Relaxed structures from a DFT study of O at the coincidence interface of Mo(110) with two sheets of graphene

They can include metastable forms and reference structures, such as a clean host or a free molecule. Learned potentials proposed many of the starting structures, and made any amorphous part.

A slab (C88Mo96O), relaxed in r2SCAN+rVV10 with the first 60 atoms held:
185
Lattice="1.8149 10.2666 0 -9.9819 5.1333 0 0 0 30.06" pbc="T T F"
C -5.473 10.73 9.573
C -4.086 11.024 9.614
C -4.894 8.398 9.722
C -5.863 9.403 9.737
C -6.438 11.729 9.739
C -3.52 8.694 9.757
C -3.122 10.023 9.778
C -3.699 12.345 9.825
C -6.036 13.057 9.795
C -4.665 13.352 9.801
C -5.284 7.086 10
C -2.564 7.698 10.038
C -6.088 4.4 10.061
C -4.325 6.07 10.112
C -2.96 6.374 10.145
C -7.204 9.109 10.107
C -1.772 10.313 10.148
C -7.791 11.437 10.077
C -6.99 14.052 10.092
C -4.173 2.376 10.19
C -4.732 4.732 10.185
C -8.411 5.111 10.191
C -7.046 5.419 10.156
C -6.639 6.76 10.165
C 1.209 7.289 10.248
C -1.184 7.99 10.241
C -8.188 10.099 10.226
C -3.769 3.719 10.337
C -2.386 4.034 10.342
C 0.403 4.657 10.347
C -1.989 5.363 10.343
C -0.193 6.996 10.321
C -8.987 7.451 10.337
C -7.604 7.77 10.289
C -0.783 9.33 10.274
C -1.373 11.651 10.318
C -8.371 13.76 10.276
C -1.795 1.696 10.385
C 0.005 3.324 10.447
C -0.593 5.658 10.414
C -9.383 6.122 10.379
C 0.618 9.624 10.358
C -0.797 0.695 10.466
C -1.396 3.029 10.454
Mo -7.962 4.524 12.526
Mo -5.227 4.489 12.514
Mo -3.43 7.044 12.519
Mo -6.158 7.075 12.505
Mo -7.042 9.609 12.515
Mo -7.939 12.18 12.54
Mo -2.529 12.222 12.537
Mo -1.604 1.899 12.626
Mo -2.489 4.467 12.597
Mo 0.206 4.518 12.61
Mo -8.897 7.095 12.6
Mo -0.707 7.073 12.592
Mo -4.327 9.641 12.594
Mo -1.64 9.649 12.56
Mo 1.114 9.608 12.603
Mo -5.235 12.199 12.588
O -3.541 10.708 4.93
C -4.349 10.514 6.109
C -2.874 10.849 6.206
C -4.731 9.164 6.421
C -5.324 11.552 6.375
C -1.924 9.806 6.517
C -6.676 11.227 6.53
C -4.897 12.854 6.522
C -5.32 2.893 6.634
C -3.745 8.19 6.554
C -2.351 8.499 6.565
C -6.085 8.884 6.636
C -7.075 9.892 6.639
C -2.518 12.183 6.594
C -0.582 10.126 6.744
C -7.649 12.231 6.659
C -7.24 13.557 6.719
C -5.868 13.861 6.706
C 0.965 6.787 6.767
C -4.135 6.869 6.786
C -1.385 7.49 6.753
C -6.484 7.564 6.845
C -0.012 7.795 6.765
C 0.395 9.12 6.79
C -8.216 14.562 6.843
C -2 1.19 6.885
C -2.989 2.197 6.874
C -4.933 4.216 6.855
C -7.282 4.916 6.871
C -5.908 5.224 6.889
C 0.567 5.463 6.878
C -3.161 5.865 6.917
C -1.785 6.168 6.902
C -5.506 6.557 6.862
C -8.429 9.59 6.856
C -0.636 1.493 7.02
C -2.586 3.525 7.025
C -3.564 4.532 6.968
C -0.806 5.162 6.993
C -9.632 5.619 6.967
C -8.257 5.923 6.977
C -7.853 7.256 6.976
C -8.834 8.263 7.004
C -0.226 2.826 7.08
C -1.21 3.832 7.078
Mo -6.164 3.215 14.708
Mo -3.447 3.212 14.74
Mo -7.05 5.778 14.701
Mo -4.333 5.789 14.698
Mo -2.513 8.336 14.733
Mo 0.204 8.344 14.741
Mo -7.935 8.355 14.732
Mo -5.224 8.352 14.702
Mo -8.848 10.924 14.735
Mo -6.142 10.929 14.714
Mo -3.435 10.903 14.725
Mo -0.723 10.903 14.748
Mo -7.059 13.487 14.735
Mo -0.7 3.216 14.78
Mo -9.772 5.779 14.768
Mo -1.61 5.783 14.761
Mo -1.616 1.932 16.973
Mo -7.956 4.495 16.957
Mo -5.245 4.502 16.956
Mo -2.526 4.503 16.963
Mo 0.214 4.497 16.97
Mo -8.859 7.061 16.963
Mo -6.141 7.063 16.954
Mo -3.431 7.068 16.956
Mo -0.698 7.061 16.97
Mo -7.048 9.631 16.961
Mo -4.335 9.632 16.953
Mo -1.615 9.628 16.967
Mo 1.109 9.633 16.971
Mo -7.958 12.2 16.965
Mo -5.238 12.198 16.955
Mo -2.525 12.2 16.964
Mo -6.149 3.218 19.192
Mo -3.429 3.216 19.194
Mo -0.702 3.215 19.19
Mo -9.775 5.781 19.192
Mo -7.053 5.782 19.192
Mo -4.333 5.782 19.192
Mo -1.611 5.781 19.191
Mo -7.957 8.348 19.193
Mo -5.238 8.346 19.191
Mo -2.519 8.349 19.19
Mo 0.205 8.348 19.197
Mo -8.866 10.914 19.197
Mo -6.144 10.914 19.191
Mo -3.428 10.916 19.191
Mo -0.706 10.915 19.198
Mo -7.052 13.481 19.19
Mo -1.61 1.931 21.426
Mo -7.961 4.5 21.427
Mo -5.241 4.498 21.426
Mo -2.517 4.497 21.427
Mo 0.205 4.499 21.426
Mo -8.869 7.066 21.427
Mo -6.146 7.065 21.426
Mo -3.425 7.063 21.426
Mo -0.703 7.066 21.428
Mo -7.053 9.629 21.426
Mo -4.331 9.631 21.425
Mo -1.61 9.633 21.428
Mo 1.113 9.631 21.428
Mo -7.961 12.197 21.428
Mo -5.24 12.199 21.425
Mo -2.519 12.2 21.427
Mo -6.148 3.216 23.557
Mo -3.425 3.216 23.555
Mo -0.702 3.215 23.556
Mo -9.777 5.782 23.555
Mo -7.055 5.78 23.556
Mo -4.331 5.783 23.556
Mo -1.61 5.781 23.555
Mo -7.961 8.347 23.554
Mo -5.239 8.348 23.556
Mo -2.519 8.349 23.556
Mo 0.205 8.348 23.555
Mo -8.869 10.914 23.554
Mo -6.145 10.914 23.555
Mo -3.426 10.916 23.556
Mo -0.703 10.916 23.555
Mo -7.053 13.48 23.556

A slab (C88Mo96), relaxed in r2SCAN+rVV10 with the first 60 atoms held:
184
Lattice="1.8149 10.2666 0 -9.9819 5.1333 0 0 0 30.06" pbc="T T F"
C -5.473 10.73 9.573
C -4.086 11.024 9.614
C -4.894 8.398 9.722
C -5.863 9.403 9.737
C -6.438 11.729 9.739
C -3.52 8.694 9.757
C -3.122 10.023 9.778
C -3.699 12.345 9.825
C -6.036 13.057 9.795
C -4.665 13.352 9.801
C -5.284 7.086 10
C -2.564 7.698 10.038
C -6.088 4.4 10.061
C -4.325 6.07 10.112
C -2.96 6.374 10.145
C -7.204 9.109 10.107
C -1.772 10.313 10.148
C -7.791 11.437 10.077
C -6.99 14.052 10.092
C -4.173 2.376 10.19
C -4.732 4.732 10.185
C -8.411 5.111 10.191
C -7.046 5.419 10.156
C -6.639 6.76 10.165
C 1.209 7.289 10.248
C -1.184 7.99 10.241
C -8.188 10.099 10.226
C -3.769 3.719 10.337
C -2.386 4.034 10.342
C 0.403 4.657 10.347
C -1.989 5.363 10.343
C -0.193 6.996 10.321
C -8.987 7.451 10.337
C -7.604 7.77 10.289
C -0.783 9.33 10.274
C -1.373 11.651 10.318
C -8.371 13.76 10.276
C -1.795 1.696 10.385
C 0.005 3.324 10.447
C -0.593 5.658 10.414
C -9.383 6.122 10.379
C 0.618 9.624 10.358
C -0.797 0.695 10.466
C -1.396 3.029 10.454
Mo -7.962 4.524 12.526
Mo -5.227 4.489 12.514
Mo -3.43 7.044 12.519
Mo -6.158 7.075 12.505
Mo -7.042 9.609 12.515
Mo -7.939 12.18 12.54
Mo -2.529 12.222 12.537
Mo -1.604 1.899 12.626
Mo -2.489 4.467 12.597
Mo 0.206 4.518 12.61
Mo -8.897 7.095 12.6
Mo -0.707 7.073 12.592
Mo -4.327 9.641 12.594
Mo -1.64 9.649 12.56
Mo 1.114 9.608 12.603
Mo -5.235 12.199 12.588
C -4.704 9.662 6.503
C -4.3 10.994 6.48
C -6.656 11.693 6.546
C -5.28 12.001 6.511
C -3.724 8.657 6.576
C -2.35 8.964 6.603
C -6.078 9.357 6.592
C -1.948 10.294 6.624
C -7.058 10.363 6.61
C -2.926 11.301 6.576
C -7.632 12.699 6.636
C -4.879 13.327 6.629
C -4.342 2.359 6.717
C -5.322 3.365 6.725
C -7.672 4.064 6.732
C -4.125 7.332 6.706
C 0.978 7.258 6.704
C -6.476 8.033 6.745
C -1.374 7.959 6.7
C -0.001 8.265 6.715
C -7.23 14.026 6.718
C -4.922 4.691 6.832
C -7.271 5.39 6.846
C -5.898 5.699 6.835
C 0.577 5.931 6.79
C -3.148 6.328 6.815
C -1.775 6.632 6.801
C -5.497 7.027 6.769
C 0.401 9.594 6.764
C -8.424 10.059 6.777
C -0.579 10.599 6.765
C -8.208 15.03 6.822
C -1.994 1.658 6.894
C -2.975 2.663 6.877
C -2.572 3.992 6.948
C -3.55 5 6.888
C -0.795 5.628 6.883
C -9.622 6.09 6.935
C -8.247 6.397 6.922
C -7.844 7.728 6.885
C -8.824 8.734 6.911
C -0.62 1.963 6.982
C -0.216 3.294 6.998
C -1.197 4.3 6.976
Mo -6.164 3.215 14.708
Mo -3.447 3.212 14.74
Mo -7.05 5.778 14.701
Mo -4.333 5.789 14.698
Mo -2.513 8.336 14.732
Mo 0.204 8.344 14.741
Mo -7.935 8.356 14.732
Mo -5.224 8.353 14.702
Mo -8.848 10.924 14.735
Mo -6.142 10.929 14.714
Mo -3.435 10.903 14.725
Mo -0.724 10.903 14.747
Mo -7.06 13.487 14.734
Mo -0.7 3.216 14.78
Mo -9.772 5.78 14.768
Mo -1.611 5.782 14.76
Mo -1.616 1.932 16.972
Mo -7.956 4.495 16.957
Mo -5.246 4.502 16.955
Mo -2.527 4.504 16.963
Mo 0.214 4.498 16.97
Mo -8.859 7.061 16.963
Mo -6.142 7.063 16.954
Mo -3.431 7.069 16.955
Mo -0.698 7.061 16.969
Mo -7.048 9.631 16.96
Mo -4.335 9.632 16.953
Mo -1.615 9.628 16.967
Mo 1.109 9.633 16.971
Mo -7.958 12.201 16.964
Mo -5.238 12.198 16.955
Mo -2.525 12.2 16.964
Mo -6.149 3.218 19.192
Mo -3.429 3.216 19.193
Mo -0.702 3.215 19.19
Mo -9.775 5.782 19.191
Mo -7.053 5.783 19.192
Mo -4.333 5.782 19.191
Mo -1.611 5.782 19.19
Mo -7.957 8.348 19.193
Mo -5.238 8.347 19.191
Mo -2.52 8.349 19.189
Mo 0.205 8.348 19.196
Mo -8.866 10.914 19.197
Mo -6.144 10.915 19.19
Mo -3.428 10.916 19.191
Mo -0.706 10.916 19.198
Mo -7.053 13.481 19.19
Mo -1.61 1.932 21.426
Mo -7.962 4.501 21.426
Mo -5.241 4.499 21.426
Mo -2.518 4.498 21.426
Mo 0.205 4.5 21.426
Mo -8.869 7.067 21.427
Mo -6.146 7.065 21.425
Mo -3.425 7.064 21.426
Mo -0.703 7.066 21.428
Mo -7.053 9.63 21.426
Mo -4.332 9.632 21.425
Mo -1.611 9.633 21.427
Mo 1.113 9.631 21.428
Mo -7.961 12.198 21.427
Mo -5.24 12.2 21.425
Mo -2.519 12.201 21.426
Mo -6.148 3.217 23.556
Mo -3.425 3.217 23.554
Mo -0.702 3.216 23.555
Mo -9.777 5.783 23.555
Mo -7.055 5.781 23.556
Mo -4.331 5.784 23.555
Mo -1.61 5.782 23.555
Mo -7.961 8.348 23.554
Mo -5.239 8.349 23.556
Mo 0.205 8.349 23.555
Mo -2.519 8.35 23.556
Mo -8.869 10.914 23.554
Mo -6.145 10.915 23.555
Mo -3.426 10.916 23.555
Mo -0.703 10.917 23.554
Mo -7.053 13.481 23.556

A slab (C88Mo96O), relaxed in r2SCAN+rVV10 with the first 60 atoms held:
185
Lattice="1.8149 10.2666 0 -9.9819 5.1333 0 0 0 30.06" pbc="T T F"
C -5.473 10.73 9.573
C -4.086 11.024 9.614
C -4.894 8.398 9.722
C -5.863 9.403 9.737
C -6.438 11.729 9.739
C -3.52 8.694 9.757
C -3.122 10.023 9.778
C -3.699 12.345 9.825
C -6.036 13.057 9.795
C -4.665 13.352 9.801
C -5.284 7.086 10
C -2.564 7.698 10.038
C -6.088 4.4 10.061
C -4.325 6.07 10.112
C -2.96 6.374 10.145
C -7.204 9.109 10.107
C -1.772 10.313 10.148
C -7.791 11.437 10.077
C -6.99 14.052 10.092
C -4.173 2.376 10.19
C -4.732 4.732 10.185
C -8.411 5.111 10.191
C -7.046 5.419 10.156
C -6.639 6.76 10.165
C 1.209 7.289 10.248
C -1.184 7.99 10.241
C -8.188 10.099 10.226
C -3.769 3.719 10.337
C -2.386 4.034 10.342
C 0.403 4.657 10.347
C -1.989 5.363 10.343
C -0.193 6.996 10.321
C -8.987 7.451 10.337
C -7.604 7.77 10.289
C -0.783 9.33 10.274
C -1.373 11.651 10.318
C -8.371 13.76 10.276
C -1.795 1.696 10.385
C 0.005 3.324 10.447
C -0.593 5.658 10.414
C -9.383 6.122 10.379
C 0.618 9.624 10.358
C -0.797 0.695 10.466
C -1.396 3.029 10.454
Mo -7.962 4.524 12.526
Mo -5.227 4.489 12.514
Mo -3.43 7.044 12.519
Mo -6.158 7.075 12.505
Mo -7.042 9.609 12.515
Mo -7.939 12.18 12.54
Mo -2.529 12.222 12.537
Mo -1.604 1.899 12.626
Mo -2.489 4.467 12.597
Mo 0.206 4.518 12.61
Mo -8.897 7.095 12.6
Mo -0.707 7.073 12.592
Mo -4.327 9.641 12.594
Mo -1.64 9.649 12.56
Mo 1.114 9.608 12.603
Mo -5.235 12.199 12.588
O -5.092 11.405 4.916
C -5.315 10.652 6.13
C -4.878 12.077 6.18
C -4.299 9.653 6.406
C -2.942 9.985 6.469
C -6.706 10.369 6.455
C -7.656 11.383 6.52
C -3.489 12.345 6.523
C -7.248 12.731 6.527
C -5.892 13.061 6.505
C -4.712 8.357 6.635
C -1.966 8.985 6.626
C -2.536 11.332 6.551
C 0.962 5.95 6.739
C -2.366 7.658 6.742
C -6.093 8.051 6.749
C 0.383 8.288 6.715
C -7.076 9.063 6.718
C -0.593 9.294 6.714
C -8.224 13.728 6.708
C -4.934 3.38 6.803
C -7.297 4.085 6.767
C -5.916 4.394 6.842
C -0.018 6.957 6.756
C -3.737 7.351 6.785
C -0.194 10.622 6.829
C -1.176 11.627 6.807
C 0.564 4.63 6.923
C -8.27 5.092 6.92
C -5.515 5.714 6.923
C -4.139 6.029 6.931
C -6.491 6.736 6.912
C -1.387 6.653 6.85
C -8.44 8.758 6.932
C -7.826 15.051 6.876
C -0.64 0.657 6.964
C -2.592 2.682 6.989
C -3.567 3.689 6.981
C -0.811 4.323 7.049
C -3.165 5.022 7.014
C -1.789 5.329 6.998
C -7.865 6.421 6.996
C -8.841 7.429 7.045
C -0.236 1.985 7.073
C -1.215 2.992 7.086
Mo -6.164 3.215 14.708
Mo -3.447 3.212 14.74
Mo -7.05 5.778 14.701
Mo -4.333 5.789 14.698
Mo -2.513 8.336 14.733
Mo 0.204 8.344 14.741
Mo -7.935 8.355 14.732
Mo -5.223 8.352 14.702
Mo -8.848 10.924 14.735
Mo -6.142 10.929 14.714
Mo -3.435 10.903 14.724
Mo -0.723 10.903 14.747
Mo -7.059 13.487 14.734
Mo -0.7 3.216 14.78
Mo -9.772 5.779 14.768
Mo -1.61 5.782 14.761
Mo -1.616 1.932 16.973
Mo -7.956 4.495 16.957
Mo -5.245 4.502 16.956
Mo -2.526 4.503 16.963
Mo 0.214 4.498 16.97
Mo -8.859 7.061 16.963
Mo -6.141 7.063 16.954
Mo -3.431 7.068 16.956
Mo -0.698 7.061 16.969
Mo -7.048 9.631 16.96
Mo -4.335 9.632 16.953
Mo -1.614 9.628 16.967
Mo 1.109 9.633 16.971
Mo -7.957 12.2 16.965
Mo -5.238 12.197 16.955
Mo -2.525 12.2 16.964
Mo -6.149 3.218 19.192
Mo -3.429 3.216 19.193
Mo -0.702 3.215 19.19
Mo -9.775 5.781 19.191
Mo -7.053 5.782 19.192
Mo -4.333 5.782 19.192
Mo -1.611 5.781 19.19
Mo -7.957 8.348 19.193
Mo -5.238 8.346 19.191
Mo -2.519 8.349 19.189
Mo 0.205 8.348 19.197
Mo -8.866 10.914 19.197
Mo -6.144 10.914 19.191
Mo -3.428 10.916 19.191
Mo -0.706 10.915 19.198
Mo -7.052 13.481 19.19
Mo -1.61 1.931 21.426
Mo -7.961 4.5 21.427
Mo -5.24 4.498 21.426
Mo -2.517 4.497 21.427
Mo 0.205 4.499 21.426
Mo -8.869 7.066 21.427
Mo -6.145 7.065 21.426
Mo -3.425 7.063 21.426
Mo -0.703 7.066 21.428
Mo -7.053 9.629 21.426
Mo -4.331 9.631 21.425
Mo -1.61 9.633 21.428
Mo 1.114 9.631 21.428
Mo -7.961 12.197 21.428
Mo -5.24 12.199 21.425
Mo -2.519 12.2 21.427
Mo -6.148 3.216 23.557
Mo -3.425 3.216 23.555
Mo -0.702 3.215 23.556
Mo -9.777 5.782 23.555
Mo -7.055 5.78 23.556
Mo -4.331 5.783 23.556
Mo -1.61 5.781 23.555
Mo -7.961 8.347 23.554
Mo -5.238 8.348 23.556
Mo -2.519 8.349 23.556
Mo 0.205 8.348 23.555
Mo -8.868 10.914 23.554
Mo -6.145 10.914 23.555
Mo -3.426 10.916 23.555
Mo -0.703 10.916 23.555
Mo -7.053 13.48 23.556

A slab (C88Mo96O), relaxed in r2SCAN+rVV10 with the first 60 atoms held:
185
Lattice="1.8149 10.2666 0 -9.9819 5.1333 0 0 0 30.06" pbc="T T F"
C -5.473 10.73 9.573
C -4.086 11.024 9.614
C -4.894 8.398 9.722
C -5.863 9.403 9.737
C -6.438 11.729 9.739
C -3.52 8.694 9.757
C -3.122 10.023 9.778
C -3.699 12.345 9.825
C -6.036 13.057 9.795
C -4.665 13.352 9.801
C -5.284 7.086 10
C -2.564 7.698 10.038
C -6.088 4.4 10.061
C -4.325 6.07 10.112
C -2.96 6.374 10.145
C -7.204 9.109 10.107
C -1.772 10.313 10.148
C -7.791 11.437 10.077
C -6.99 14.052 10.092
C -4.173 2.376 10.19
C -4.732 4.732 10.185
C -8.411 5.111 10.191
C -7.046 5.419 10.156
C -6.639 6.76 10.165
C 1.209 7.289 10.248
C -1.184 7.99 10.241
C -8.188 10.099 10.226
C -3.769 3.719 10.337
C -2.386 4.034 10.342
C 0.403 4.657 10.347
C -1.989 5.363 10.343
C -0.193 6.996 10.321
C -8.987 7.451 10.337
C -7.604 7.77 10.289
C -0.783 9.33 10.274
C -1.373 11.651 10.318
C -8.371 13.76 10.276
C -1.795 1.696 10.385
C 0.005 3.324 10.447
C -0.593 5.658 10.414
C -9.383 6.122 10.379
C 0.618 9.624 10.358
C -0.797 0.695 10.466
C -1.396 3.029 10.454
Mo -7.962 4.524 12.526
Mo -5.227 4.489 12.514
Mo -3.43 7.044 12.519
Mo -6.158 7.075 12.505
Mo -7.042 9.609 12.515
Mo -7.939 12.18 12.54
Mo -2.529 12.222 12.537
Mo -1.604 1.899 12.626
Mo -2.489 4.467 12.597
Mo 0.206 4.518 12.61
Mo -8.897 7.095 12.6
Mo -0.707 7.073 12.592
Mo -4.327 9.641 12.594
Mo -1.64 9.649 12.56
Mo 1.114 9.608 12.603
Mo -5.235 12.199 12.588
O 0.633 7.777 4.948
C 1.169 7.238 6.189
C 0.147 8.308 6.214
C -7.421 12.712 6.424
C -1.236 7.967 6.492
C -2.19 8.977 6.528
C -4.533 9.676 6.509
C -6.879 10.367 6.53
C -4.12 11.003 6.506
C -6.466 11.702 6.454
C -5.093 12.012 6.515
C 0.745 5.914 6.563
C -3.562 8.668 6.565
C -5.911 9.369 6.583
C 0.58 9.632 6.577
C -1.777 10.311 6.595
C -2.745 11.31 6.621
C -7.051 14.026 6.598
C -7.496 4.069 6.73
C -0.609 5.637 6.74
C -1.604 6.653 6.659
C -3.954 7.342 6.704
C -8.257 10.067 6.693
C -0.398 10.61 6.737
C -4.7 13.337 6.659
C -8.045 15.042 6.713
C -4.164 2.371 6.803
C -5.141 3.374 6.802
C -2.975 6.344 6.791
C -5.33 7.038 6.803
C -6.306 8.041 6.771
C -4.743 4.702 6.9
C -3.372 5.014 6.93
C -7.099 5.396 6.887
C -5.728 5.709 6.888
C -7.672 7.735 6.928
C -8.651 8.748 6.927
C -1.817 1.664 6.958
C -0.446 1.968 7.038
C -2.797 2.676 6.968
C -0.039 3.31 7.036
C -2.393 4.009 7.005
C -1.014 4.32 6.977
C -9.454 6.091 6.952
C -8.076 6.402 6.966
Mo -6.164 3.215 14.708
Mo -3.447 3.212 14.74
Mo -7.05 5.778 14.701
Mo -4.333 5.789 14.698
Mo -2.513 8.336 14.733
Mo 0.204 8.344 14.741
Mo -7.935 8.355 14.732
Mo -5.224 8.352 14.702
Mo -8.848 10.924 14.735
Mo -6.143 10.928 14.714
Mo -3.435 10.903 14.725
Mo -0.724 10.903 14.747
Mo -7.06 13.487 14.734
Mo -0.7 3.216 14.78
Mo -9.772 5.779 14.768
Mo -1.611 5.782 14.761
Mo -1.616 1.932 16.973
Mo -7.956 4.495 16.957
Mo -5.246 4.502 16.956
Mo -2.527 4.503 16.963
Mo 0.213 4.497 16.97
Mo -8.859 7.061 16.963
Mo -6.142 7.063 16.954
Mo -3.431 7.068 16.956
Mo -0.698 7.061 16.969
Mo -7.048 9.631 16.96
Mo -4.335 9.632 16.953
Mo -1.615 9.628 16.967
Mo 1.109 9.633 16.971
Mo -7.958 12.2 16.964
Mo -5.238 12.197 16.955
Mo -2.525 12.2 16.964
Mo -6.149 3.217 19.192
Mo -3.429 3.216 19.193
Mo -0.702 3.215 19.19
Mo -9.775 5.781 19.191
Mo -7.053 5.782 19.192
Mo -4.333 5.781 19.192
Mo -1.611 5.781 19.19
Mo -7.957 8.348 19.193
Mo -5.238 8.346 19.191
Mo -2.52 8.348 19.189
Mo 0.205 8.348 19.197
Mo -8.866 10.914 19.197
Mo -6.144 10.914 19.191
Mo -3.428 10.915 19.191
Mo -0.706 10.915 19.198
Mo -7.053 13.48 19.19
Mo -1.61 1.931 21.426
Mo -7.962 4.5 21.427
Mo -5.241 4.498 21.426
Mo -2.518 4.497 21.427
Mo 0.205 4.499 21.426
Mo -8.869 7.066 21.427
Mo -6.146 7.064 21.426
Mo -3.425 7.063 21.426
Mo -0.703 7.065 21.428
Mo -7.053 9.629 21.426
Mo -4.332 9.631 21.425
Mo -1.611 9.632 21.428
Mo 1.113 9.63 21.428
Mo -7.961 12.197 21.428
Mo -5.241 12.199 21.425
Mo -2.519 12.2 21.426
Mo -6.148 3.215 23.557
Mo -3.425 3.216 23.554
Mo -0.702 3.215 23.556
Mo -9.777 5.782 23.555
Mo -7.055 5.78 23.556
Mo -4.331 5.783 23.556
Mo -1.61 5.781 23.555
Mo -7.961 8.347 23.554
Mo -5.239 8.347 23.556
Mo -2.519 8.349 23.556
Mo 0.205 8.348 23.555
Mo -8.869 10.913 23.554
Mo -6.146 10.914 23.555
Mo -3.426 10.915 23.555
Mo -0.703 10.916 23.554
Mo -7.053 13.48 23.556

A slab (C88Mo96), relaxed in r2SCAN+rVV10 with the first 60 atoms held:
184
Lattice="1.8149 10.2666 0 -9.9819 5.1333 0 0 0 30.06" pbc="T T F"
C -5.473 10.73 9.573
C -4.086 11.024 9.614
C -4.894 8.398 9.722
C -5.863 9.403 9.737
C -6.438 11.729 9.739
C -3.52 8.694 9.757
C -3.122 10.023 9.778
C -3.699 12.345 9.825
C -6.036 13.057 9.795
C -4.665 13.352 9.801
C -5.284 7.086 10
C -2.564 7.698 10.038
C -6.088 4.4 10.061
C -4.325 6.07 10.112
C -2.96 6.374 10.145
C -7.204 9.109 10.107
C -1.772 10.313 10.148
C -7.791 11.437 10.077
C -6.99 14.052 10.092
C -4.173 2.376 10.19
C -4.732 4.732 10.185
C -8.411 5.111 10.191
C -7.046 5.419 10.156
C -6.639 6.76 10.165
C 1.209 7.289 10.248
C -1.184 7.99 10.241
C -8.188 10.099 10.226
C -3.769 3.719 10.337
C -2.386 4.034 10.342
C 0.403 4.657 10.347
C -1.989 5.363 10.343
C -0.193 6.996 10.321
C -8.987 7.451 10.337
C -7.604 7.77 10.289
C -0.783 9.33 10.274
C -1.373 11.651 10.318
C -8.371 13.76 10.276
C -1.795 1.696 10.385
C 0.005 3.324 10.447
C -0.593 5.658 10.414
C -9.383 6.122 10.379
C 0.618 9.624 10.358
C -0.797 0.695 10.466
C -1.396 3.029 10.454
Mo -7.962 4.524 12.526
Mo -5.227 4.489 12.514
Mo -3.43 7.044 12.519
Mo -6.158 7.075 12.505
Mo -7.042 9.609 12.515
Mo -7.939 12.18 12.54
Mo -2.529 12.222 12.537
Mo -1.604 1.899 12.626
Mo -2.489 4.467 12.597
Mo 0.206 4.518 12.61
Mo -8.897 7.095 12.6
Mo -0.707 7.073 12.592
Mo -4.327 9.641 12.594
Mo -1.64 9.649 12.56
Mo 1.114 9.608 12.603
Mo -5.235 12.199 12.588
C -4.692 9.893 6.49
C -4.288 11.224 6.495
C -5.268 12.231 6.534
C -3.712 8.887 6.555
C -2.338 9.195 6.602
C -6.066 9.586 6.566
C -1.936 10.524 6.646
C -7.046 10.592 6.594
C -2.915 11.531 6.604
C -6.644 11.923 6.556
C -4.331 2.588 6.747
C -5.486 7.256 6.736
C 0.99 7.488 6.707
C -4.113 7.561 6.672
C -1.362 8.189 6.692
C -6.465 8.262 6.711
C 0.011 8.495 6.725
C -7.62 12.928 6.655
C -4.867 13.556 6.661
C -7.218 14.255 6.75
C -5.31 3.594 6.75
C -7.66 4.293 6.761
C -4.91 4.921 6.834
C -5.886 5.929 6.824
C 0.589 6.16 6.771
C -3.136 6.557 6.784
C -1.763 6.862 6.776
C 0.412 9.823 6.791
C -8.413 10.288 6.753
C -0.568 10.829 6.795
C -1.983 1.887 6.917
C -2.963 2.893 6.896
C -2.56 4.223 6.943
C -3.537 5.23 6.873
C -7.259 5.62 6.855
C -0.784 5.857 6.858
C -8.235 6.627 6.922
C -7.833 7.957 6.862
C -8.813 8.963 6.886
C 1.786 10.126 6.852
C -0.608 2.193 6.992
C -0.204 3.524 6.985
C -1.185 4.53 6.958
C -9.609 6.32 6.952
Mo -6.164 3.215 14.708
Mo -3.447 3.212 14.74
Mo -7.05 5.778 14.701
Mo -4.333 5.789 14.698
Mo -2.513 8.336 14.732
Mo 0.204 8.344 14.741
Mo -7.935 8.355 14.732
Mo -5.224 8.352 14.702
Mo -8.848 10.924 14.735
Mo -6.142 10.928 14.714
Mo -3.435 10.903 14.724
Mo -0.723 10.903 14.747
Mo -7.059 13.487 14.734
Mo -0.7 3.216 14.78
Mo -9.772 5.779 14.768
Mo -1.611 5.782 14.76
Mo -1.616 1.932 16.972
Mo -7.956 4.495 16.957
Mo -5.245 4.502 16.955
Mo -2.526 4.503 16.963
Mo 0.214 4.497 16.97
Mo -8.859 7.061 16.963
Mo -6.141 7.063 16.954
Mo -3.431 7.068 16.955
Mo -0.698 7.061 16.969
Mo -7.047 9.631 16.96
Mo -4.335 9.632 16.953
Mo -1.614 9.628 16.967
Mo 1.109 9.633 16.971
Mo -7.957 12.2 16.964
Mo -5.238 12.198 16.955
Mo -2.525 12.2 16.964
Mo -6.149 3.217 19.192
Mo -3.429 3.216 19.193
Mo -0.702 3.215 19.19
Mo -9.775 5.781 19.191
Mo -7.053 5.782 19.192
Mo -4.333 5.781 19.191
Mo -1.611 5.781 19.19
Mo -7.957 8.348 19.193
Mo -5.238 8.346 19.191
Mo -2.519 8.348 19.189
Mo 0.205 8.348 19.197
Mo -8.866 10.914 19.197
Mo -6.144 10.914 19.19
Mo -3.428 10.915 19.191
Mo -0.706 10.915 19.198
Mo -7.052 13.48 19.19
Mo -1.609 1.931 21.426
Mo -7.961 4.5 21.426
Mo -5.24 4.498 21.426
Mo -2.517 4.497 21.427
Mo 0.205 4.499 21.426
Mo -8.869 7.066 21.427
Mo -6.146 7.064 21.425
Mo -3.425 7.063 21.426
Mo -0.703 7.065 21.428
Mo -7.053 9.629 21.426
Mo -4.331 9.631 21.425
Mo -1.61 9.632 21.427
Mo 1.114 9.63 21.428
Mo -7.961 12.197 21.427
Mo -5.24 12.199 21.425
Mo -2.519 12.2 21.426
Mo -6.148 3.215 23.556
Mo -3.425 3.216 23.554
Mo -0.702 3.214 23.555
Mo -9.777 5.781 23.555
Mo -7.055 5.78 23.556
Mo -4.331 5.783 23.555
Mo -1.609 5.781 23.555
Mo -7.961 8.347 23.554
Mo -5.238 8.347 23.556
Mo -2.519 8.349 23.556
Mo 0.205 8.348 23.555
Mo -8.868 10.913 23.554
Mo -6.145 10.914 23.555
Mo -3.426 10.915 23.555
Mo -0.703 10.916 23.554
Mo -7.053 13.48 23.556
